Simulation summary

compound; space group; case; method; remark; result
polar orthorhombic (Pca21) Hf0.5Zr0.5O2 with Mg on 3.12% of the cation sites and compensating vacancies on 1.56% of the O sites; -; (001) film at -3% biaxial strain, one quasi-random Zr16Hf15MgO63 cell, uniform polarization reversal through the tetragonal structure; DFT-LDA; "the same calculation in r2SCAN+rVV10 missed its lab check; real films switch at far lower fields"; "intrinsic coercive field for forward switching, from the steepest slope of the energy path 10.3 MV/cm; backward-switching intrinsic Ec, from the steepest gradient of the energy–polarization path 9.2 MV/cm"
Ca3Ga5; Cmcm; r2SCAN structure, axes a < b < c; r2SCAN+SOC; -; average Fermi velocity 5.60 ×10⁵ m/s